Simulation summary

* monoclinic Ca2Au2Ga3Al (No. 8): MACE-MPA-0 (machine-learned potential) average volume per atom 20 A^3/atom
* orthorhombic HfTiMo2Si4 (No. 25), at p = 1.5 GPa: DFT-PBEsol average volume per atom 15 A^3/atom
* monoclinic C6H6IP (No. 11): HSE06+D3 average volume per atom 14 A^3/atom
* orthorhombic MgV2S4 (No. 44), at p = 4 GPa: DFT (LDA) average volume per atom 16 A^3/atom
* Cs2InBiBr6 (Fm-3m), +1% biaxial strain in the (001) plane: DFT-PBEsol average volume per atom 40 A^3/atom
* monoclinic Mg2Ta2O7 (No. 12), uniaxially strained by -0.5% along [100]: PET-MAD-S 1.6 (machine-learned potential) average volume per atom 14 A^3/atom
* rhombohedral LuScC3N6 (No. 146): DFT-PBEsol average volume per atom 14 A^3/atom
* SrY4Ag5 (P4/mmm): DFT-HSE06 average volume per atom 25 A^3/atom
* cubic Ti2MoRh (No. 225): DFT-r2SCAN average volume per atom 15 A^3/atom
* tetragonal Al2SiO (No. 122): DFT-PBEsol average volume per atom 15 A^3/atom
* monoclinic CuAgBiF8 (No. 8), uniaxially strained by -1.5% along [100]: DFT-PBEsol average volume per atom 15 A^3/atom
* tetragonal Fe3AlSiGe (No. 99): PET-OMat-S (machine-learned potential) average volume per atom 11 A^3/atom
* CoPtPd5 (R3m): MACE-MPA-0 (machine-learned potential) average volume per atom 15 A^3/atom
* Ga2Al5P4As3 (R3m), +0.5% biaxial strain in the (10-10) plane: PET-OMAD-S (machine-learned potential) average volume per atom 22 A^3/atom
* orthorhombic Ta6WMo (No. 69): MACE-MPA-0 (machine-learned potential) average volume per atom 18 A^3/atom
* In3Se2S (P3m1): HSE06+D3(BJ) average volume per atom 27 A^3/atom